Calculated properties

r2SCAN+rVV10 predicts that CO₂(ads) on clean Cu(111) (molecular adsorbate, areal density 1.14 nm⁻²) has a closest nonbonded contact between adsorbate O and surface Cu of 3.10 Å and a largest change in C-O bond length on adsorption of 0.002 Å.